Computed values

1. OH-terminated β-Ga2O3(010) with 5.8 terminal and 5.8 bridging hydroxyls per nm², O atom (in CHO2; bonded to C; accepting an H bond from O) of reacted HCOOH (split into CHO2 (on Ga) and H (on O)), surface coverage 0.73 nm⁻²: r²SCAN on r²SCAN+rVV10 geometries (remark: other products may be lower) Bader charge of O (ground state) -1.21 e, Bader charge of O (with the core hole, counting its charge) -0.69 e, adsorbate's gain of Bader electrons with the core hole (which overstates the charge transfer) 0.22
2. alpha-alumina (R-3c, rhombohedral), Hf-for-Al substitution next to an O-site vacancy, q = -3: DFT (r2SCAN) Bader charge of O (one atom 4.5 Å from the defect's centre) -1.65 e
3. hydroxylated anatase TiO2(001), with 4.7 terminal OH per nm², surface O atom (bonded to H and Ti, and to Zr of the adsorbate; 0.3 Å above the adsorbate-free surface's top heavy atom) beside the adsorbed product of the step O-H* + ZrCl4 → O-ZrCl3* + HCl, coverage 0.78 per nm²: r²SCAN on r²SCAN+rVV10 geometries (remark: the real surface's full reconstruction is left out; the product may have lower forms) Bader charge of O (ground state) -1.24 e, Bader charge of O (with the core hole, counting its charge) -0.84 e
4. monoclinic hafnium oxide, Mg-for-Hf substitution next to a S-for-O substitution, O site (3 × Hf, 2.04–2.14 Å), q = -2: DFT (r2SCAN) Bader charge of O (one atom 3.9 Å from the defect's centre) -1.31 e, Bader charge of O (one atom 4.0 Å from the defect's centre) -1.29 e, Bader charge of O (one atom 4.9 Å from the defect's centre) -1.29 e
5. a-Ta2O5 (4.7 OH/nm²), surface O atom (bonded to H and Ta, and to Al of the adsorbate; 0.8 Å below the adsorbate-free surface's top heavy atom) beside the adsorbed product of the step O-H* + O-AlMeCl* → (O)2AlCl* + CH4 (earlier: AlMe2Cl monomer binds at O-H and loses Me as CH4), surface coverage 0.79 nm⁻²: r²SCAN on r²SCAN+rVV10 geometries (remark: one small patch, and a learned potential made the glass; the surface is metastable, as it has a lower form; the product may have lower forms) Bader charge of O (ground state) -1.40 e, Bader charge of O (with the core hole, counting its charge) -0.90 e
6. Si(100)-(2×1) with two F atoms per dimer, one at each end, O atom (bonded to 2 Si of the surface; one of 2 alike) of reacted RuO4 (split into O2Ru (on Si) and 2 × O (on Si)), surface coverage 0.85 nm⁻²: r²SCAN on r²SCAN+rVV10 geometries (remark: other products may be lower) Bader charge of O (ground state) -1.61 e, Bader charge of O (with the core hole, counting its charge) -0.93 e, adsorbate's gain of Bader electrons with the core hole (which overstates the charge transfer) 0.28, range of the initial-state O 1s shifts over the like atoms (highest less lowest) 0.06 eV
7. hydroxylated α-cristobalite SiO2(101) (single silanols, 4.9 OH/nm²), surface O atom (bonded to H and Si, and to In of the adsorbate; level with the adsorbate-free surface's top heavy atom) beside the adsorbed product of the step O-InEt2* + O3 → O-InEt(OOOEt)* (earlier: InEt3 binds at O-H and loses Et as C2H6), surface coverage 0.61 nm⁻²: r²SCAN on r²SCAN+rVV10 geometries (remark: the product may have lower forms) Bader charge of O (ground state) -1.46 e, Bader charge of O (with the core hole, counting its charge) -1.03 e